{"formula": "Sr2Al6O11", "sg": "Pnnm", "xc": "PBE0", "formation energy from the elements [eV per atom]": -3.19}
{"formula": "Ti5VC3", "sg": "C2/m", "xc": "r²SCAN", "formation energy from the elements [eV per atom]": -0.70}
{"formula": "CaH6Mg2", "sg": "P4/mmm, No. 123", "xc": "r²SCAN+rVV10", "formation energy from the elements [eV per atom]": -0.40}
{"formula": "CaMo2O4", "sg": "Fd-3m, No. 227", "xc": "r²SCAN+U", "formation energy from the elements [eV per atom]": -2.35}
{"formula": "Pt8V", "sg": "I4/mmm, No. 139", "xc": "r²SCAN", "formation energy from the elements [eV per atom]": -0.29}
{"formula": "Pt4Rh5", "sg": "I4/mmm, No. 139", "xc": "r²SCAN", "formation energy from the elements [eV per atom]": -0.02}
{"formula": "CClLa2N3", "sg": "Cmmm, No. 65", "xc": "r²SCAN", "formation energy from the elements [eV per atom]": -1.60}
{"formula": "Ir2La3O", "sg": "C2/c, No. 15", "xc": "r²SCAN", "formation energy from the elements [eV per atom]": -1.49}
{"formula": "AgSc4Zn3", "sg": "R-3m, No. 166", "xc": "r²SCAN", "formation energy from the elements [eV per atom]": -0.37}
{"formula": "Br4MgNi", "sg": "R-3m, No. 166", "xc": "r²SCAN+rVV10", "formation energy from the elements [eV per atom]": -1.20}
{"formula": "KNaLaNbO5", "sg": "P4/nmm", "xc": "r²SCAN", "formation energy from the elements [eV per atom]": -2.93}
{"formula": "Au6Ca2Si", "sg": "Fm-3m, No. 225", "xc": "r²SCAN", "formation energy from the elements [eV per atom]": -0.54}
{"formula": "Ba3In2O5Te", "sg": "P4/mmm, No. 123", "xc": "r²SCAN", "formation energy from the elements [eV per atom]": -2.30}
{"formula": "CaCu5-type Fe5Y", "xc": "r²SCAN", "formation energy from the elements [eV per atom]": 0.01}
{"formula": "Al2Te2Y5", "sg": "Cmce, No. 64", "xc": "r²SCAN", "formation energy from the elements [eV per atom]": -0.96}
{"formula": "Ge3P4", "sg": "P-43m, No. 215", "xc": "HSE", "formation energy from the elements [eV per atom]": 0.03}
{"formula": "Be2GePbSb4", "sg": "I-4, No. 82", "xc": "r²SCAN", "formation energy from the elements [eV per atom]": 0.04}
{"formula": "Cd2O8Sn3", "sg": "P4_332, No. 212", "xc": "r²SCAN", "formation energy from the elements [eV per atom]": -1.64}
{"formula": "MoW3", "sg": "Fm-3m, No. 225", "xc": "r²SCAN", "formation energy from the elements [eV per atom]": -0.01}
{"formula": "CsCu3Se4Ti", "sg": "P2, No. 3", "xc": "r²SCAN", "formation energy from the elements [eV per atom]": -0.89}
{"formula": "Cs2LiNbSe4", "sg": "Fddd", "xc": "r²SCAN+rVV10", "formation energy from the elements [eV per atom]": -1.34}
{"formula": "ScNi8P2", "sg": "C2/m", "xc": "r²SCAN", "formation energy from the elements [eV per atom]": -0.51}
{"formula": "La2Rh2Sn", "sg": "P4/mbm, No. 127", "xc": "r²SCAN", "formation energy from the elements [eV per atom]": -0.84}
{"formula": "AgAs2LaZn", "sg": "P3m1, No. 156", "xc": "r²SCAN+rVV10", "formation energy from the elements [eV per atom]": -0.81}
{"formula": "GaO3Si", "sg": "C2/c, No. 15", "xc": "r²SCAN", "formation energy from the elements [eV per atom]": -2.46}
{"formula": "NaCl-type zirconium monoarsenide", "xc": "r²SCAN", "formation energy from the elements [eV per atom]": -1.27}
{"formula": "GaMg2Sn", "sg": "Amm2, No. 38", "xc": "r²SCAN+rVV10", "formation energy from the elements [eV per atom]": -0.13}
{"formula": "Au2GeF8", "sg": "P-1", "xc": "r²SCAN+rVV10", "formation energy from the elements [eV per atom]": -1.74}
{"formula": "P3RbZn4", "sg": "R-3m, No. 166", "xc": "HSE", "formation energy from the elements [eV per atom]": -0.38}
{"formula": "BaYbCo4O7", "sg": "Cc", "xc": "r²SCAN+U+rVV10", "formation energy from the elements [eV per atom]": -1.95}
{"formula": "PtInGe", "sg": "Cmce", "xc": "r²SCAN", "formation energy from the elements [eV per atom]": -0.41}
{"formula": "Cr4La3O12Sm", "sg": "Pm, No. 6", "xc": "r²SCAN+U", "formation energy from the elements [eV per atom]": -3.19}